Calculated properties

* the gas-phase dissociative ionization e⁻ + Pb(OH)4 → Pb(OH)3 + OH⁺ + 2 e⁻: CCSD(T)//ωB97X-D3(BJ) (remark: not checked against measurements) thermochemical threshold at 0 K 15.54 eV